First-principles data

Crystal & Symmetry & Case & Theory & Surface energy σ [J/m²] \\
\hline
SrCaZn & Pnma, #62 & (102) surface & r2SCAN & 0.51 \\